cubic Mo₃Si [Pm-3n, #223], antimony interstitial migration by DFT (r2SCAN) → Bader charge of Sb (at the transition state) -0.59 e, magnetic moment of Sb (at the transition state) 0 μB, relaxation volume (at the transition state) 33.0 Å³, shortest Sb-Si distance (at the transition state) 2.41 Å, shortest Sb-Mo distance (at the transition state) 2.43 Å
gas-phase dissociation ZrH(vinyl)3 → ZrH(vinyl)2 + C2H3 by ωB97M-V//ωB97X-D3(BJ) (remark: not checked against measurements) → bond dissociation energy at 0 K 3.45 eV
(010) β-Ga₂O₃ hydroxylated to 5.8 bridging and 5.8 terminal OH/nm², O atom (bonded to H and C; donating an H bond to O) of intact adsorbed HCOOH, coverage 0.73 × 10¹⁴ cm⁻² by r²SCAN on r²SCAN+rVV10 geometries (remark: partly dissociated, with a bond stretched by over 18%; at best metastable, as a reacted form is lower) → Bader charge of O (ground state) -1.21 e, Bader charge of O (with the core hole, counting its charge) -0.69 e, adsorbate's gain of Bader electrons with the core hole (which overstates the charge transfer) 0.20
wurtzite AlN [P63mc], Ge on Al's site next to Zr on Al's site, charge -1, spin 1/2, about Cs symmetry, nucleus: N with 3 Al at 1.85 to 1.89 Å and 1 Zr at 2.14 Å, 2.14 Å from the atom with the most spin, mean of 2 alike by PBEsol on HSE06 geometries → isotropic ¹⁴N hyperfine coupling a 0.11 MHz, axial ¹⁴N hyperfine coupling b (A∥ = a + 2b) 1.47 MHz, quadrupole coupling eQVzz/h of ¹⁴N -0.78 MHz, net spin on the atom (in its Voronoi cell) 0.042 electrons
iridium(111) carrying a quarter monolayer of oxygen in fcc hollows, (2×2), band of the rock of CH2 bonded to two C (mixed with the rock of CH3 bonded to C; the lower in wavenumber of 2 such; one mode per cell) at the reacting site after the step Ru(EtCp)2 → C14H17Ru* + H* (Ru(EtCp)2 dissociates at a C-H bond of an ethyl's CH3), cell area 1.0 nm² by rev-vdW-DF2 (remark: not checked against measurements; the product may have lower forms) → infrared intensity (per cell, field normal to the surface) 0.5 km/mol
alpha-quartz SiO2 [P3221], Mg on Si's site next to interstitial Cu, charge +2, spin 3/2, about C1 symmetry, nucleus: Mg with 4 O at 1.91 to 1.95 Å, part of the defect, 1.95 Å from the atom with the most spin by DD-PBE0 on HSE06 geometries (remark: the isotropic part lacks core polarization) → isotropic ²⁵Mg hyperfine coupling a 2.84 MHz, axial ²⁵Mg hyperfine coupling b (A∥ = a + 2b) 0.06 MHz
single interstitial V atom in a-W₄N, relaxed from the largest voids, site-averaged by RPBE on r²SCAN geometries (remark: the same calculation in r2SCAN missed its lab check; a learned potential made the glass; some hops end in hardly any well; single hops understate the barrier to diffusion) → barrier of the easiest single hop 1.50 eV, solution energy at the easiest hop's saddle (against bulk V) 1.61 eV
Si(100)-(2×1), with one NH2 and one H on each dimer, and every NH2 on the same side of the row, C atom (in C5H2F6O2; bonded to 2 C and O) of reacted hexafluoroacetylacetone (enol) (inserted into a surface Si-Si bond), coverage 0.85 per nm² by r²SCAN+rVV10 (remark: other products may be lower) → shortest bond length C-C 1.34 Å, longest bond length C-C 1.51 Å, bond length C-O 1.35 Å, height above the adsorbate-free surface's top heavy atom 1.6 Å